First-principles data

crystal & space group & method & remark & result \\
\hline
gallium-doped germanium with a dopant concentration of 10^20.45 cm⁻³, grown at 900 °C under a hydrogen partial pressure of 10^−4 bar and subsequently annealed at 600 °C & - & VASP (PBEsol with hybrid band edges) & in holes, at the solubility limit & log10 of the doping limit in cm⁻³ 20.67 \\
Zr3YCsN5 & P63mc & r2SCAN+rVV10 & - & V/N 15 Å³/atom \\
olivine-type Ca2SiSe4 & - & r2SCAN+U ΔSCF, scaled to measurement & - & estimated energy of the first 4f–5d absorption band of Eu²⁺ 2.30 eV \\
Th2LiTe3 & P-3m1 & r2SCAN+rVV10 & - & formation enthalpy -1.3 eV per atom \\